According to DFT-r2SCAN, W segregant at the Al-terminated Rh(111)/α-Al2O3(0001) coincidence interface (most stable solute position, Γ = 1/0.75 atoms/nm², 3:1 interface supercell, twisted by 30°, Al2O3 lattice strained -2.2% and -2.2%) (remark: an idealized interface, with no sites tried inside the Al2O3; the host has moments that may be an artifact) has a shortest W-Rh distance from the solute of 2.62 Å, a Bader charge of the W solute of 1.22 e and a Voronoi volume of the W solute of 13.3 Å³.